DFT results

At the r2SCAN level, orthorhombic AuCu2Pd5 in Immm shows a quadrupole coupling size (Au) of 105 MHz and a highest NQR line (Au) of 57.2 MHz. According to r2SCAN, hexagonal AuZnZr in P-6m2 has a quadrupole coupling size (Au) of 347 MHz and a highest NQR line (Au) of 174 MHz. According to r2SCAN, the Mössbauer signal from 197Au nuclei in monoclinic Au2RhZn8 in C2/m has a quadrupole splitting (Au) of 0.97 mm/s, a field gradient Vzz (Au) of 9.16 ×10²¹ V/m² and a field gradient's asymmetry (Au) of 0.12. At the r2SCAN level, hexagonal B2CeIr3 in P6/mmm shows a quadrupole coupling size (B) of 0.078 MHz and a highest NQR line (B) of 0.039 MHz. At the r2SCAN level, rhombohedral CoO12Rb2Te3 in R-3m shows an electrons per atom (filled shells, Rb 4p) of 6.0, a band centre from the valence band top (filled shells, Rb 4p) of -8.88 eV, an electrons per atom (filled shells, Co 3d) of 6.9, a band centre from the valence band top (filled shells, Co 3d) of -2.90 eV, an electrons per atom (filled shells, Te 5s) of 0.7 and a band centre from the valence band top (filled shells, Te 5s) of -10.47 eV. According to r2SCAN+rVV10 with HSE06 band edges, manganese replacing germanium in cubic GeSc2Se4 in Fd-3m (under the most favorable growth conditions for the defect) (remark: Its formation energy is below zero at every Fermi level, so either the crystal takes up this defect in bulk, or a competing phase that would limit it isn't listed) has a formation energy with Fermi level in mid gap of -0.56 eV. According to r2SCAN with HSE06 band edges, fluorine replacing oxygen in orthorhombic perovskite HfO3Sr in Pnma (4c site (0.48, 0.25, 0.57)) (remark: further charges may be stable) has a transition level above valence band (+1/-1) of 5.83 eV and a transition level below conduction band (+1/-1) of 0.03 eV. At the HSE06 + SOC level, triclinic AsSe2Te in P1 shows a undoped conductivity over relaxation time (600 K) of 1.2e-05 ×10¹⁸ per Ω m s. At the r2SCAN level, KCr4VSe8 in P-1 shows a site moments (V) of 1.82 μB. At the r2SCAN level, monoclinic AgAlAu3 in P2_1/c shows a field gradient's asymmetry (Ag) of 0.46. At the r2SCAN+rVV10 level, C16H11N3PtS4 in P-1 shows a mean Bader charge (H) of 0.08 e. At the r2SCAN level, monoclinic Ag2AuCu2Pd2 in C2/m shows a field gradient Vzz (Au) of -8.75 ×10²¹ V/m² and a field gradient's asymmetry (Au) of 0.13. At the r2SCAN + SOC level, tetragonal Hf2Ni9V in P4/mmm shows an orbital moments (spins along a, V) of -0.001 μB. According to r2SCAN+rVV10, monoclinic AuGa5Te8 in C2 has a field gradient Vzz (Au) of 2.19 ×10²¹ V/m², a field gradient's asymmetry (Au) of 0.40, a quadrupole coupling size (Au) of 29.0 MHz and a highest NQR line (Au) of 14.9 MHz. According to r2SCAN, tetragonal Ge3Ir4RhY2 in P-4m2 has a field gradient Vzz (Rh) of 0.87 ×10²¹ V/m². At the r2SCAN with HSE06 band edges level, carbon replacing oxygen in monoclinic Bi2O10STe2 in C2/c (8f site at (0.2, 0.39, 0.01), most favorable growth conditions for the defect) (remark: further charges may be stable) shows a formation energy with Fermi level at valence band top (charge +2) of -0.38 eV. At the r2SCAN level, SrAu2In4 in Cmmm shows a quadrupole coupling size (Au) of 267 MHz and a highest NQR line (Au) of 133 MHz. According to r2SCAN, monoclinic FFeO in P2_1/c has a slowest magnon speed of 23 km/s. According to r2SCAN + SOC, tetragonal Cl5Cs2Mn in I4mm has an orbital moments (spins along c, Mn) of -0.007 μB and an orbital moments (spins along a, Mn) of 0.007 μB. According to r2SCAN+rVV10 with HSE06 band edges, tetragonal TiAlN2(001) [rock salt (100)] deposited on monoclinic BiS2(10-1) (remark: this method failed a lab check: a barrier's change between two metals on one substrate) has an electron barrier of 0.55 eV. According to r2SCAN, monoclinic Si in P2_1/m has a hole polaron mass of 0.57 m_e. According to r2SCAN, the 193Ir Mössbauer spectrum of La2Ir2In in Immm has a quadrupole splitting (Ir) of 4.55 mm/s, a field gradient Vzz (Ir) of 26.8 ×10²¹ V/m² and a field gradient's asymmetry (Ir) of 0.80. At the r2SCAN+rVV10 level, triclinic C16H18AuCl2NO2 in P-1 shows a field gradient's asymmetry (N) of 0.10, a field gradient Vzz (Au) of 40.7 ×10²¹ V/m² and a field gradient's asymmetry (Au) of 0.40. At the r2SCAN with HSE06 band edges level, nickel replacing vanadium in orthorhombic Ba2N3V in Cmce (under the most favorable growth conditions for the defect) shows a formation energy with Fermi level at valence band top (charge +2) of 0.04 eV and a formation energy with Fermi level at valence band top (charge +1) of 0.51 eV. According to HSE06 + SOC, orthorhombic Bi2CaO5 in Cmcm has a undoped Seebeck coefficient with scattering by density of states (300 K) of 6 μV/K, a undoped Seebeck coefficient with scattering by density of states (600 K) of 6 μV/K and a undoped Seebeck coefficient with scattering by density of states (900 K) of 5 μV/K. At the r2SCAN+U level, monoclinic CsMnGa2(PO4)3·2H2O in C2/c (T = 300 K) shows a median free path (heat carriers) of 19 nm and a median lifetime (heat carriers) of 6.4 ps. At the r2SCAN + SOC level, Cd2SnO4 in Pbam (remark: The undoped crystal's own electrons and holes change the coefficient by 10 μV/K or more up to 10¹⁸ per cm³ at 900 K, and the second set's often at heavier doping and lower temperature too. Those values hang on the gap, and on giving electrons and holes the same relaxation time. r2SCAN usually makes a gap too narrow. HSE06 gives these bands a gap of 2.05 eV) shows a undoped Seebeck coefficient (a, 600 K) of -691 μV/K, a undoped Seebeck coefficient (b, 600 K) of -900 μV/K and a undoped Seebeck coefficient (c, 600 K) of -788 μV/K. At the r2SCAN with HSE06 band edges level, Ni on Lu's site in LuBi(BO3)2 in R-3 (in the growth that favours it most) shows a formation energy with Fermi level at valence band top (charge +1) of 0.53 eV. According to r2SCAN, tetragonal BMg2Pd4Pt2 in I4/mmm has a quadrupole coupling size (Pd) of 40.1 MHz, a highest NQR line (Pd) of 11.8 MHz, a field gradient Vzz (Pt) of -11.8 ×10²¹ V/m² and a field gradient's asymmetry (Pt) of 0.00. According to r2SCAN + SOC, hole carriers in trigonal Bi2Ge2Se5 in P-3m1 (remark: The undoped crystal's own electrons and holes change the coefficient by 10 μV/K or more up to 10¹⁹ per cm³ at 600 K and up to 10²⁰ at 900 K, and the second set's often at heavier doping and lower temperature too. Those values hang on the gap, and on giving electrons and holes the same relaxation time. r2SCAN usually makes a gap too narrow. HSE06 gives these bands a gap of 0.39 eV) has a highest power factor over relaxation time (with a coefficient of at least 100 microvolt per K, 300 K) of 24 ×10¹⁰ W/(m K² s). According to r2SCAN, MnIr2Te6 in C2/m has a field gradient Vzz (Ir) of 8.07 ×10²¹ V/m² and a field gradient's asymmetry (Ir) of 0.98. At the r2SCAN+rVV10 level, the Mössbauer signal from 189Os nuclei in tetragonal Cl5Cs2FOs in I4mm shows a quadrupole coupling (Os) of 21.46 mm/s, a field gradient Vzz (Os) of 30.1 ×10²¹ V/m² and a field gradient's asymmetry (Os) of 0.00.